First-principles data

At the DFT (r2SCAN) level, Cd2Si2PSb2As in C2 shows a harmonic mean of the directional hole effective masses of 0.142 mₑ, a maximum phonon frequency at Γ (simulation cell) of 425.7 1/cm and a mixing enthalpy with respect to C2 Cd2Si2PAs3 and C2 Cd2Si2PSb3 of 24.09 meV per atom.
According to DFT (PBEsol), Cs2Na2CdP2 in R-3m has a harmonic mean of the directional hole effective masses of 1.810 mₑ, a Voigt–Reuss–Hill shear modulus of 4.89 GPa, a Hill-averaged Young's modulus of 13.33 GPa, an elastic tensor component C11 of 26.85 GPa and an elastic tensor component C12 of 9.73 GPa.
According to DFT (r2SCAN), NbPtGa in F-43m (remark: doubtful) has a harmonic mean of the directional hole effective masses of 0.349 mₑ.
At the SCAN+rVV10 level, PbZn3Se2Te2 in R3m shows a harmonic mean of the directional hole effective masses of 0.376 mₑ.
At the MS0 level, orthorhombic ordered Ta0.5Nb0.5F4 in Cmmm (remark: doubtful: the gap is so narrow that the bands may be inverted) shows a harmonic mean of the directional hole effective masses of 6.239 mₑ.
At the SOGGA11 level, monoclinic ordered ZnS0.6Te0.4 in C2 shows a harmonic mean of the directional hole effective masses of 0.354 mₑ.
At the DFT (PBEsol) level, tetragonal ordered In0.4Ga0.2Al0.4Sb in I-4m2 (remark: doubtful: the gap is so narrow that the bands may be inverted) shows a harmonic mean of the directional hole effective masses of 0.058 mₑ.
According to DFT-LDA, monoclinic Ge2PtSe5S in Cm has a harmonic mean of the directional hole effective masses of 0.491 mₑ.
At the optB86b-vdW level, Na2LiSbS4 in P-42m (remark: doubtful) shows a harmonic mean of the directional hole effective masses of 3.701 mₑ.
According to hybrid DFT (HSE06), trigonal ScAuS2 in P3m1 (remark: doubtful) has a harmonic mean of the directional hole effective masses of 0.437 mₑ.
According to DFT (PBEsol), monoclinic Ba4TlIn3Sb4 in Cm has a harmonic mean of the directional hole effective masses of 0.310 mₑ, a Voigt–Reuss–Hill shear modulus of 18.62 GPa, a Hill-averaged Young's modulus of 46.97 GPa, a maximum phonon frequency at Γ (simulation cell) of 132.6 1/cm, a mixing enthalpy with respect to P63mc BaTlSb and P63mc BaInSb of 1.335 meV per atom and a ν_VRH of 0.261.
According to vdW-DF2, orthorhombic ordered CsNa0.5Li0.5ZnSe2 in C222 has a harmonic mean of the directional hole effective masses of 0.606 mₑ.
According to mTASK, monoclinic Na4AuHCl2 in P2/m (remark: doubtful) has a harmonic mean of the directional hole effective masses of 0.776 mₑ.
According to MGGAC, rhombohedral ordered Mg0.2Hg0.4Zn0.4Te in R3m has a harmonic mean of the directional hole effective masses of 0.286 mₑ.
At the DFT (r2SCAN) level, tetragonal LuScCu2O2Se2 in P4mm (remark: doubtful) shows a harmonic mean of the directional hole effective masses of 0.604 mₑ.
According to vdW-DF2, monoclinic YNbS4 in P2/c has a harmonic mean of the directional hole effective masses of 0.471 mₑ.
According to r²SCAN+SOC, monoclinic CsAlS2 in C2/c has a harmonic mean of the directional hole effective masses of 1.928 mₑ.
According to WC, Pb2TiHfO6 in P4mm has a harmonic mean of the directional hole effective masses of 0.524 mₑ.
According to r²SCAN-L, monoclinic VOCl2Br in C2/m (remark: doubtful) has a harmonic mean of the directional hole effective masses of 1.379 mₑ.
According to rev-vdW-DF2, orthorhombic RbTlAu2I4 in I222 has a harmonic mean of the directional hole effective masses of 2.146 mₑ, a Voigt–Reuss–Hill shear modulus of 3.24 GPa, a Hill-averaged Young's modulus of 8.95 GPa, a ν_VRH of 0.379, a vL (polycrystal) of 1.632 km/s and a transverse wave speed cT in a polycrystalline solid of 0.720 km/s.
At the DFT (r2SCAN) level, hexagonal NaBaAs in P63/mmc (remark: doubtful: the gap is so narrow that the bands may be inverted) shows a harmonic mean of the directional hole effective masses of 0.153 mₑ.
According to DFT (PBEsol), Zn3CdP8 in P1 has a harmonic mean of the directional hole effective masses of 0.415 mₑ, a Voigt–Reuss–Hill shear modulus of 40.07 GPa, a Hill-averaged Young's modulus of 101.7 GPa, a maximum phonon frequency at Γ (simulation cell) of 470.5 1/cm, a mixing enthalpy with respect to Pna21 CdP2 and Pna21 ZnP2 of 9.981 meV per atom and a ν_VRH of 0.268.
At the OFR2 level, Mg5ZnTe2SSe3 in P1 shows a harmonic mean of the directional hole effective masses of 0.906 mₑ and a mixing enthalpy with respect to R3 Mg5ZnS3Se3 and R3 Mg5ZnTe3Se3 of -0.235 meV per atom.
At the PBEsol+D3(BJ) level, CsO4I in F-43m (remark: doubtful) shows a harmonic mean of the directional hole effective masses of 2.753 mₑ.
At the DFT (r2SCAN) level, cubic BaLa2O4 in Fd-3m shows a harmonic mean of the directional hole effective masses of 1.342 mₑ.
At the vdW-DF2 level, trigonal MgSnF6 in P312 (remark: doubtful) shows a harmonic mean of the directional hole effective masses of 3.739 mₑ.
According to optB88-vdW, orthorhombic RbSr2TaO5 in Immm (remark: doubtful) has a harmonic mean of the directional hole effective masses of 2.646 mₑ.
According to DFT-LDA, BaScAgS2Te in Cmcm (remark: doubtful) has a harmonic mean of the directional hole effective masses of 0.366 mₑ.
According to DFT (r2SCAN), tetragonal Cu2CoI4 in I-42m has a harmonic mean of the directional hole effective masses of 1.232 mₑ and a largest single-site spin moment (m_max) of 2.415 μB.
At the DFT (r2SCAN) level, rhombohedral Al7P5As2 in R3m shows a harmonic mean of the directional hole effective masses of 0.429 mₑ.
According to DFT (PBEsol), cubic MgTiIrGa in F-43m has a harmonic mean of the directional hole effective masses of 0.708 mₑ, a Voigt–Reuss–Hill shear modulus of 60.51 GPa, a Hill-averaged Young's modulus of 161.4 GPa, an elastic tensor component C11 of 190.7 GPa and an elastic tensor component C12 of 147.1 GPa.
According to HSE06+D3(BJ), orthorhombic CuC2N3 in Cmcm (remark: doubtful) has a harmonic mean of the directional hole effective masses of 1.001 mₑ.